compound	symmetry	system	theory	result
In₇AlAs₈S₃₂	I-4, no. 82	-	HSEsol	net spin moment 0.0 μB per atom
inverse spinel zinc orthostannate	Imma, no. 74	point defect Brᵢ	r2SCAN	partial atomic volume of a single added Br atom 31.5 Å3; change in total magnetic moment of the cell on adding one Br atom 0.00 Bohr magnetons
trirutile cobalt tantalate	-	point defect V_{O}⁰, μ_O at the O-rich limit	r2SCAN	ΔEf 6.1 eV
ZrTa2C3	C2/m	-	r2SCAN	net spin moment 0.0 μB per atom
Co₂TaTe₂	Pnma, no. 62	-	r2SCAN+rVV10	G 27 GPa; Young's modulus 70 GPa
YCu₄Al (221)	Cmmm, no. 65	-	r2SCAN	surface energy σ 1.6 J m⁻²
brannerite-type zinc metavanadate	-	-	r2SCAN+U	net spin moment 0.0 μB per atom
La₂₄ThTi₁₁O₆₀	Pm, no. 6	-	r2SCAN	ρ 5.57 g/cm^3; energy relative to the most stable decomposition products 19 meV atom⁻¹; cohesive energy of the solid 7.03 eV per atom